formula & symmetry & system & method & remark & result \\
\hline
PdAu & #221 & (1,1) superlattice & LDA & doubtful: the average over energy may be far from the value at the Fermi level itself, and can even change the other way & electronic DOS in a window of about ±0.4 eV centered on the Fermi energy 0.768 states/eV per atom \\
ordered TiMg₀.₅Zn₀.₅Ga & #187 & (1,1) superlattice & HSEsol & - & electronic DOS in a window of about ±0.4 eV centered on the Fermi energy 0.324 states/eV per atom \\
LiCo2Si & Fm-3m & - & HSE06 & - & electronic DOS in a window of about ±0.4 eV centered on the Fermi energy 0.242 states/eV per atom; Hill-averaged shear modulus G_H 145.7 GPa; Young's modulus (Voigt–Reuss–Hill average) 350.8 GPa; elastic stiffness c11 377.5 GPa; elastic stiffness c12 107.2 GPa; elastic stiffness c44 153.3 GPa \\
Cu₃Ag₃Al₂ & #11 & (2,2) superlattice & PBEsol & - & electronic DOS in a window of about ±0.4 eV centered on the Fermi energy 0.295 states/eV per atom \\
Nb₃Ru & #63 & - & PBEsol & - & electronic DOS in a window of about ±0.4 eV centered on the Fermi energy 0.631 states/eV per atom \\
MgTaPtAu & #99 & (3,3) superlattice & WC & - & electronic DOS in a window of about ±0.4 eV centered on the Fermi energy 0.484 states/eV per atom \\
Ti₂AlO & #194 & - & PBEsol & - & electronic DOS in a window of about ±0.4 eV centered on the Fermi energy 0.548 states/eV per atom \\
CrIrNi & #11 & - & r2SCAN & - & electronic DOS in a window of about ±0.4 eV centered on the Fermi energy 0.826 states/eV per atom \\
Zr₂CN & #59 & (2,2) superlattice & r2SCAN & - & electronic DOS in a window of about ±0.4 eV centered on the Fermi energy 0.217 states/eV per atom; Hill-averaged shear modulus G_H 182.8 GPa; Young's modulus (Voigt–Reuss–Hill average) 439.7 GPa; Hill-averaged Poisson ratio 0.203; v_L (polycrystal) 8.446 km s⁻¹; aggregate shear-wave velocity V_S 5.158 km s⁻¹ \\
TiCoSi & #62 & - & PBEsol & - & electronic DOS in a window of about ±0.4 eV centered on the Fermi energy 0.763 states/eV per atom \\
Li₄ReWS₆ & #148 & (1,1) superlattice & LDA & - & electronic DOS in a window of about ±0.4 eV centered on the Fermi energy 0.499 states/eV per atom \\
Ti & #229 & - & rSCAN & - & electronic DOS in a window of about ±0.4 eV centered on the Fermi energy 2.181 states/eV per atom \\
AuAl & #11 & - & SCAN & - & electronic DOS in a window of about ±0.4 eV centered on the Fermi energy 0.221 states/eV per atom \\
ordered Ba₀.₅Ca₀.₅Si₂ & #191 & (2,2) superlattice & optPBE-vdW & - & electronic DOS in a window of about ±0.4 eV centered on the Fermi energy 0.520 states/eV per atom \\
BaNiPdGa & #11 & (2,2) superlattice & optB86b-vdW & - & electronic DOS in a window of about ±0.4 eV centered on the Fermi energy 0.571 states/eV per atom \\
Ti₄Fe₂IrRh & #129 & (2,2) superlattice & PBEsol & - & electronic DOS in a window of about ±0.4 eV centered on the Fermi energy 0.819 states/eV per atom; spin polarization near E_F 30.41 %; maximum local spin moment 1.113 μ_B; E_MCA (positive: easy axis, negative: easy plane) -0.007 meV per atom; MAE density (easy axis if positive) -0.081 MJ/m³; orbital moment m_orb of the most strongly magnetic element 0.008 μ_B \\
IrRhGe₂ & #26 & (1,1) superlattice & MGGAC & - & electronic DOS in a window of about ±0.4 eV centered on the Fermi energy 0.453 states/eV per atom \\
ZrTaNbN & #99 & (1,1) superlattice & PBEsol & - & electronic DOS in a window of about ±0.4 eV centered on the Fermi energy 0.721 states/eV per atom \\
NbIn & #166 & - & LDA & - & electronic DOS in a window of about ±0.4 eV centered on the Fermi energy 0.752 states/eV per atom \\
FeB-type ZrGe & - & - & optB88-vdW & - & electronic DOS in a window of about ±0.4 eV centered on the Fermi energy 0.328 states/eV per atom \\
TaTiRu2 & Pmma & 1 + 1 superlattice & r2SCAN & - & electronic DOS in a window of about ±0.4 eV centered on the Fermi energy 0.659 states/eV per atom \\
ordered Hf₀.₅Zr₀.₅NiAuSi₂ & #115 & (1,1) superlattice & LDA & - & electronic DOS in a window of about ±0.4 eV centered on the Fermi energy 0.374 states/eV per atom \\
ordered Mg₀.₅Cd₀.₅Te₀.₅Se₀.₅ & #99 & (4,4) superlattice & r2SCAN & - & electronic DOS in a window of about ±0.4 eV centered on the Fermi energy 0.134 states/eV per atom \\
CVMo & #164 & (2,2) superlattice & r2SCAN & - & electronic DOS in a window of about ±0.4 eV centered on the Fermi energy 0.496 states/eV per atom \\